Calculated properties

gaseous SiEt2Cl2, name: dichlorodiethylsilane; binary-encounter-Bethe (BEB) theory on G0W0 levels//ωB97X-D3(BJ) (remark: this method missed its lab check); peak value of the total electron ionisation cross-section Q_ion: 21.8 Å²